DFT results

At the hybrid DFT (HSE06) level, the potassium lithium iodide K<sub>2</sub>Li<sub>3</sub>I<sub>5</sub> (C2/m) shows a shortest distance from Li to its first shell of neighbours of 2.734 Å and a longest distance from Li to its first shell of neighbours of 3.101 Å.
According to DFT (r2SCAN), the rubidium lithium cadmium oxide RbLiCdO<sub>2</sub> (C2/m) has a shortest distance from Li to its first shell of neighbours of 1.963 Å and a longest distance from Li to its first shell of neighbours of 2.124 Å.
At the DFT (r2SCAN) level, Li2ThSnSe4 (P2/m) shows a shortest distance from Li to its first shell of neighbours of 2.851 Å and a longest distance from Li to its first shell of neighbours of 2.958 Å.
According to DFT (PBEsol), the potassium lithium thorium oxide K<sub>2</sub>Li<sub>2</sub>ThO<sub>4</sub> (C2/m) has a shortest distance from Li to its first shell of neighbours of 1.908 Å and a longest distance from Li to its first shell of neighbours of 2.110 Å.